DFT results

formula  case  method  remark  Mo 3d5/2 binding energy (referenced to the Fermi level, calibrated to one measured line) [eV]  molybdenum 3d5/2 core-electron binding energy shift (ΔCEBE) from the same level in the substrate [eV]
0.5 ML O(3-fold hollow)/Mo(110)-(2×1)  surface Mo atom (bonded to O and 10 Mo, and to Zn of the adsorbate; 1.2 Å below the adsorbate-free surface's top heavy atom) beside intact adsorbed ZnEt2, areal coverage of 0.89 per square nanometer  PBEsol ΔSCF on r2SCAN+rVV10 geometries  its lab check passed, but had no case like this; at best metastable, as a reacted form is lower  227.91  0.01